Computed values

monoclinic C₄H₄N₈ (P2₁/c, monoclinic) by DFT-r2SCAN => net magnetization 0.00 Bohr magnetons per atom
tetragonal double perovskite Sr₂GaSbO₆ by DFT-r2SCAN => Wulff shape elongation 1, flatness of the Wulff construction 1, mean surface energy of the equilibrium morphology 1.36 J/m^2, formation energy of a 5 nm nanoparticle -2.341 eV per atom, ECS sphericity 0.96
pyrochlore Y2Ti2O7 (Fd-3m), temperature: 300 by Boltzmann equation in r2SCAN => average phonon broadening relative to mode frequency at 300 K from the BTE with the r2SCAN functional 17.37 %
Y5Ge2O12 (C2/m), (11-2) surface by DFT-r2SCAN (remark: on (11−2), next to O) => energy of dissociatively adsorbed H₂ with adjacent fragments, using the r²SCAN functional -3.30 eV
orthorhombic ScWSi (Pnma, orthorhombic) by DFT-r2SCAN => V/N 16.8 Å^3/atom
monoclinic Zn₃Sn₄VP₁₆O₄₈ (P2, monoclinic) by DFT-HSE06 => theoretical E_gap 3.60 eV
tetragonal ScB₄ (P4/mbm, tetragonal) by DFT-r2SCAN => net magnetization 0.00 Bohr magnetons per atom
rhombohedral BiSc₃Te₂ (R3̄m, rhombohedral) by r2SCAN+rVV10 => formation energy from the elements -1.20 eV per atom
LaPt6Ga4 (P-6m2) by DFT-r2SCAN => density 14.32 g/cm³, E_compound − E_competing phases -6 meV/atom, atomisation energy per atom 5.36 eV per atom, electronic DOS g(EF) 0.46 per eV per atom
orthorhombic IrCuB (Fdd2, orthorhombic), neutral Cu vacancy by DFT-r2SCAN => total magnetic moment change ΔM upon vacancy formation 0.00 μB
RuIr2 (P-3m1) by DFT-r2SCAN => γ (most stable face and termination) 2.23 J/m^2, Φ (lowest-energy face, lowest-energy termination) 5.28 eV
2H-VTe₂ by r2SCAN+rVV10 => net magnetization 0.00 Bohr magnetons per atom
rhombohedral MgIn₂Se₂S₂ (R3̄m, rhombohedral) by DFT-r2SCAN => ε∞ (r2SCAN) 5.78
monoclinic V₅Se₄ (C2/m, monoclinic) by DFT-r2SCAN => density 5.73 g/cm³, E_compound − E_competing phases 63 meV/atom, atomisation energy per atom 4.60 eV per atom, electronic DOS g(EF) 0.02 per eV per atom
triclinic ordered Hf₀.₅Zr₀.₅O₂ (P1̄, triclinic) by the study of doping limits (r2SCAN, against HSE06's band edges) => E_CBM − E_pin for n-type doping -0.26 eV, p-type Fermi-level pinning energy above the valence-band maximum 0.99 eV
hexagonal BaMo₆Te₃S₃ (P6̄, hexagonal) by r2SCAN+rVV10 => V/N 23.8 Å^3/atom